{"compound": "γ-titanium aluminide", "space_group": "P4/mmm", "system": "Hg_Al defect, 1/16 substitution", "method": "LDA", "density of states within about 0.4 eV of the Fermi energy [states/eV per atom]": 0.917}
{"compound": "HfNbTa", "space_group": "P3m1", "system": "neutral V_Nb defect, periodic cell with 27 atoms", "method": "HSE06", "density of states within about 0.4 eV of the Fermi energy [states/eV per atom]": 0.943}